Computed values

With TASK, we obtain for P_O (site 1 of 3) in NaH3N2C2O3 [P2_1/m, monoclinic] (1 in 12) a total magnetic moment per cell of 1.002 Bohr magnetons and a highest spin magnetic moment among all atomic sites of 0.454 Bohr magnetons. Calculations on a (100) slab of Ni2AuCu [I-4m2, tetragonal] (3.7 Å film) with PBEsol yield an electronic DOS in a window of about ±0.2 eV centered on the Fermi energy of 1.345 states/eV per atom, an electron spin polarization in an energy window around EF of -62.68 % and a highest spin magnetic moment among all atomic sites of 0.518 Bohr magnetons.